Computed values

Sr2TmTaO6 (P21/c) by DFT-PBE -> crystallographic density D_x 7.30 g/cc, signed distance to the hull of all other phases (positive above) -37 meV per atom